Calculated properties

amorphous In-Ga-Zn oxide (In:Ga:Zn = 1:2:1), Zn atom (bonded to 4 O; 3.88 Å from the defect) at interstitial H (charge +1; as a hydroxyl; nearest metals Zn at 2.2 Å, Zn at 2.6 Å, Ga at 2.7 Å, Ga at 2.8 Å and In at 2.9 Å) by HSE06 on r2SCAN geometries (remark: such values missed their lab check; a learned potential made the glass) → ⁶⁷Zn C_Q 17.7 MHz
amorphous InGaZnO_x (In/Ga/Zn molar ratio 2/1/3), Zn atom (neighbours O at 1.98, 2.16, 2.17, 2.25 and 2.37 Å; H at 1.74 Å; nearest metal Zn at 2.48 Å; 1.74 Å from the defect) at an O vacancy holding one H (charge +1; as H on metal; the missing O was bonded to 1 In, 1 Ga and 2 Zn; nearest metals Zn at 1.8 Å, Zn at 1.9 Å, In at 2.2 Å, Ga at 2.3 Å and Zn at 3.4 Å) by r2SCAN meta-GGA (remark: such values missed their lab check; a learned potential made the glass; the sign means little, as η is near 1) → ⁶⁷Zn C_Q -9.1 MHz, EFG asymmetry parameter η 0.98
non-crystalline In-Zn oxide of metal composition In:Zn = 1:5, Zn atom (bonded to 4 O at 1.92 to 2.11 Å), defect-free, melt-quenched sample 5 by HSE06 on r2SCAN geometries (remark: such values missed their lab check; a learned potential made the glass) → ⁶⁷Zn C_Q -24.7 MHz
amorphous Ga-Zn oxide (Ga:Zn = 2:1), Zn atom (bonded to 5 O at 1.93 to 2.37 Å), defect-free, quenched sample 8 by r2SCAN meta-GGA (remark: such values missed their lab check; a learned potential made the glass) → ⁶⁷Zn C_Q 31.6 MHz, EFG asymmetry parameter η 0.27
non-crystalline Ga-Zn oxide of metal composition Ga:Zn = 1:2, Zn atom (bonded to 4 O; 3.56 Å from the defect) at an O vacancy (charge +2; the missing O was bonded to 1 Ga and 3 Zn; nearest metals Ga at 1.8 Å, Zn at 2.2 Å, Zn at 2.3 Å, Zn at 2.3 Å and Zn at 3.1 Å) by r2SCAN meta-GGA (remark: such values missed their lab check; a learned potential made the glass) → ⁶⁷Zn C_Q 38.7 MHz, EFG asymmetry parameter η 0.30
non-crystalline Ga-Zn oxide of metal composition Ga:Zn = 1:5, Zn atom (bonded to 4 O at 1.96 to 2.02 Å), defect-free, melt-quenched sample 4 by HSE06 on r2SCAN geometries (remark: such values missed their lab check; a learned potential made the glass; the sign means little, as η is near 1) → ⁶⁷Zn C_Q 5.9 MHz
non-crystalline In-Zn oxide of metal composition In:Zn = 2:1, Zn atom (bonded to 5 O; 2.36 Å from the defect) at interstitial H (charge -1; as a hydroxyl; nearest metals Zn at 2.1 Å, Zn at 2.4 Å, In at 2.7 Å, In at 2.8 Å and In at 2.9 Å) by r2SCAN meta-GGA (remark: such values missed their lab check; a learned potential made the glass; it may ionize in a larger cell; metals trap two of the electrons, and in HSE06 such forms are almost never as stable as charge +1) → ⁶⁷Zn C_Q 20.1 MHz, EFG asymmetry parameter η 0.26
non-crystalline In-Zn oxide of metal composition In:Zn = 1:3, Zn atom (with a share of the trapped electrons; neighbours O at 1.98, 2.03 and 2.08 Å; nearest metal Zn at 2.49 Å; 2.49 Å from the defect) at interstitial H (charge -1; as a hydroxyl; nearest metals Zn at 2.2 Å, Zn at 2.4 Å, Zn at 2.5 Å, Zn at 2.5 Å and Zn at 2.6 Å) by HSE06 on r2SCAN geometries (remark: such values missed their lab check; a learned potential made the glass; it may ionize in a larger cell; metals trap two of the electrons, and in HSE06 such forms are almost never as stable as charge +1) → ⁶⁷Zn C_Q 32.2 MHz, EFG asymmetry parameter η 0.28
non-crystalline Ga-Zn oxide of metal composition Ga:Zn = 5:1, Zn atom (bonded to 4 O at 2.00 to 2.03 Å), defect-free, melt-quenched sample 8 by r2SCAN meta-GGA (remark: such values missed their lab check; a learned potential made the glass) → ⁶⁷Zn C_Q 22.6 MHz, EFG asymmetry parameter η 0.57
amorphous In-Ga-Zn oxide (In:Ga:Zn = 5:1:3), Zn atom (bonded to 4 O at 1.91 to 2.02 Å), defect-free, quenched sample 5 by r2SCAN meta-GGA (remark: such values missed their lab check; a learned potential made the glass) → ⁶⁷Zn C_Q 10.1 MHz, EFG asymmetry parameter η 0.68
non-crystalline In-Zn oxide of metal composition In:Zn = 1:1, Zn atom (bonded to 5 O; 3.90 Å from the defect) at interstitial H (charge -1; as H on metal; nearest metals In at 1.8 Å, In at 1.9 Å, Zn at 2.9 Å, Zn at 3.0 Å and Zn at 3.2 Å) by r2SCAN meta-GGA (remark: such values missed their lab check; a learned potential made the glass; usually not the lowest form at this charge) → ⁶⁷Zn C_Q -20.8 MHz, EFG asymmetry parameter η 0.54
amorphous InGaZnO_x (In/Ga/Zn molar ratio 1/1/2), Zn atom (bonded to 4 O; 3.46 Å from the defect) at an O vacancy holding one H (charge +1; as H on metal; the missing O was bonded to 2 Ga and 1 Zn; nearest metals Ga at 1.7 Å, Zn at 2.1 Å, Ga at 2.4 Å, Zn at 3.5 Å and Zn at 3.6 Å) by HSE06 on r2SCAN geometries (remark: such values missed their lab check; a learned potential made the glass) → ⁶⁷Zn C_Q -12.1 MHz
amorphous InGaZnO_x (In/Ga/Zn molar ratio 1/3/6), Zn atom (bonded to 4 O; to 5 O without the defect; 2.63 Å from the defect) at interstitial H (charge -1; as a hydroxyl; nearest metals Zn at 2.3 Å, Zn at 2.3 Å, Zn at 2.6 Å, Zn at 2.7 Å and In at 2.8 Å) by LAK on r2SCAN geometries (remark: such values missed their lab check; a learned potential made the glass; metals trap two of the electrons, and in HSE06 such forms are almost never as stable as charge +1) → ⁶⁷Zn C_Q 20.6 MHz
amorphous InGaZnO_x (In/Ga/Zn molar ratio 1/1/4), Zn atom (bonded to 4 O; 3.12 Å from the defect) at interstitial H (charge +1; as a hydroxyl; nearest metals Zn at 2.3 Å, Ga at 2.6 Å, Ga at 2.7 Å, In at 2.9 Å and Zn at 2.9 Å) by LAK on r2SCAN geometries (remark: such values missed their lab check; a learned potential made the glass) → ⁶⁷Zn C_Q -17.6 MHz
amorphous In-Ga-Zn oxide (In:Ga:Zn = 2:1:1), Zn atom (bonded to 4 O; 3.29 Å from the defect) at an O vacancy with one H 2.3 Å away (charge -1; as H on metal; the missing O was bonded to 1 In and 2 Ga; the metals nearest to the vacant site are Ga at 1.7 Å, In at 1.7 Å, Ga at 2.2 Å, Zn at 3.2 Å and In at 3.2 Å) by LAK on r2SCAN geometries (remark: such values missed their lab check; a learned potential made the glass; it may ionize in a larger cell; metals trap two of the electrons, and in HSE06 such forms are almost never as stable as charge +1) → ⁶⁷Zn C_Q -23.0 MHz
amorphous InGaZnO_x (In/Ga/Zn molar ratio 2/1/2), Zn atom (bonded to 4 O; 3.94 Å from the defect) at an O vacancy with one H 2.2 Å away (charge -1; as H on metal; the missing O was bonded to 3 In and 1 Ga; the metals nearest to the vacant site are Ga at 1.6 Å, In at 2.2 Å, In at 2.5 Å, In at 2.5 Å and Ga at 3.4 Å) by HSE06 on r2SCAN geometries (remark: such values missed their lab check; a learned potential made the glass; it may ionize in a larger cell; metals trap two of the electrons, and in HSE06 such forms are almost never as stable as charge +1) → ⁶⁷Zn C_Q -24.7 MHz